With mBEEF, we obtain for tin at the phosphorus position in NiAs-type AlP (P6_3/mmc) (1 in 18) (remark: doubtful: it includes the strain energy of another functional's geometry) a substitutional energy of 2.48 eV. With HSE03+SOC, we obtain for a (10-10)-oriented surface of KRhTe2 (P-3m1) (10.6 Å film) a calculated energy band gap of 0.18 eV. With r²SCAN, we obtain for a (101)-oriented surface of Nb4Sn3 (I4/mmm) (7.0 Å film) a ⟨d_NN⟩ of 2.758 Å, a slab thickness between the outermost nuclei of 6.255 Å and a smallest interatomic separation of 2.665 Å. With r²SCAN, we obtain for a neutral Ar interstitial in CsCl2 (I4/mmm) (30-atom cell) a largest host-atom relaxation distance of 0.270 Å. Calculations on the (11-20) surface of InAl3P2As2 (R3m) (8.0 Å film) with HSE12+SOC yield an E_vac − E_VBM of 6.07 eV. With PBEsol, we obtain for a slab model of the (11-20) surface of LaNiSi2 (about 8 Å thick (on the ordered crystal's own axes), with Y for the outermost La) a density of states within about 0.2 eV of the Fermi energy of 0.439 states/eV per atom. With r²SCAN, we obtain for a neutral platinum vacancy defect (site 4 of 4) in ZrTi2Pt9 (P4/mmm) (24-atom cell, from the pure elements) a defect formation enthalpy ΔH_f of 1.91 eV. With optB88-vdW, we obtain for Sr2Pd4Zn3Al (P-4m2) a density of states within about 0.4 eV of the Fermi energy of 0.415 states/eV per atom. With HSE06, we obtain for CaB2SnO6 (R-3) a formation energy per atom of -2.54 eV atom⁻¹. With PBEsol+D3, we obtain for Al2In13Ga9Se24 (P3) (far pair) a calculated width of the largest electronic gap close to E_F of 0.535 eV and a calculated gap between the highest occupied and lowest unoccupied levels of 0.535 eV. With PBEsol, we obtain for the (100) surface of EuFCl (P4/nmm) (4.0 Å film) a ⟨d_NN⟩ of 2.537 Å, a slab thickness between the outermost nuclei of 3.180 Å and a smallest interatomic separation of 2.392 Å. With HSE06, we obtain for a (100)-oriented surface of Cs2CuAuCl2Br4 (I4/mmm) (11.2 Å film) a specific surface energy of 0.09 J m⁻².